{"compound": "ZrAuCuSn", "space_group": "Pmmm, #47", "method": "PBEsol", "atomic volume [Å³/atom]": 17.9}
{"compound": "Fe3MnB2", "space_group": "Fmm2, #42", "method": "r²SCAN", "atomic volume [Å³/atom]": 9.3}
{"compound": "CsHF", "space_group": "C2/m, #12", "system": "uniaxially strained by -1.5% along [100]", "method": "r²SCAN", "atomic volume [Å³/atom]": 23.3}
{"compound": "Ca3VO4", "space_group": "P2/c, #13", "method": "PET-OMat-S (machine-learned potential)", "atomic volume [Å³/atom]": 13.2}
{"compound": "cubic double perovskite Ba2LuBiO6", "method": "PBEsol", "atomic volume [Å³/atom]": 15.3}
{"compound": "Cs4AgI3", "space_group": "Cmmm, #65", "method": "MACE-MPA-0 (machine-learned potential)", "atomic volume [Å³/atom]": 58.9}
{"compound": "Be2SSe", "space_group": "P-4m2, #115", "system": "external pressure of 8 GPa", "method": "LDA", "atomic volume [Å³/atom]": 14.0}
{"compound": "CuAg3Si2Se6", "space_group": "P1, #1", "system": "external pressure of 1.5 GPa", "method": "HSE06", "atomic volume [Å³/atom]": 23.3}
{"compound": "Ta2CrFe", "space_group": "Fm-3m, #225", "system": "+2% (001) biaxial strain", "method": "PET-OMat-S (machine-learned potential)", "atomic volume [Å³/atom]": 14.9}
{"compound": "AuPd4", "space_group": "I4/mmm, #139", "method": "r²SCAN", "atomic volume [Å³/atom]": 15.5}
{"compound": "ZrMoN", "space_group": "P4/nmm, #129", "system": "external pressure of 8 GPa", "method": "PBEsol", "atomic volume [Å³/atom]": 12.8}
{"compound": "Ba4BiAsO8", "space_group": "Cmmm, #65", "system": "uniaxially strained by +0.75% along [100]", "method": "HISS+SOC", "atomic volume [Å³/atom]": 16.5}
{"compound": "TiAl7", "space_group": "Fm-3m, #225", "method": "r²SCAN", "atomic volume [Å³/atom]": 15.9}
{"compound": "Cu2HgTiS4", "space_group": "I-42m", "method": "PET-OMat-S (machine-learned potential)", "atomic volume [Å³/atom]": 20.6}
{"compound": "Ba3NiO4", "space_group": "R-3c, #167", "system": "uniaxially strained by +1.2% along [11-20]", "method": "rigid-ion Morse (force field)", "atomic volume [Å³/atom]": 19.0}
{"compound": "C15 Be2Cu", "method": "HISS+SOC", "atomic volume [Å³/atom]": 8.9}